Computed values

Within HSE06 on r2SCAN geometries, a Ga atom (neighbours O at 1.84, 1.84 and 1.86 Å; H at 1.67 and 1.93 Å; nearest metal In at 2.91 Å; 1.61 Å from the defect) at an O vacancy holding two H (charge 0; as two H on metals; the missing O was bonded to 1 In and 2 Ga; nearest metals Ga at 1.6 Å, Ga at 2.1 Å, In at 2.4 Å, Ga at 3.2 Å and Ga at 3.6 Å) in non-crystalline In-Ga oxide of metal composition In:Ga = 1:5 (remark: such values missed their lab check; a learned potential made the glass) is found to have a nuclear quadrupole coupling constant C_Q of ⁷¹Ga of 32.7 MHz and an EFG tensor asymmetry of 0.17.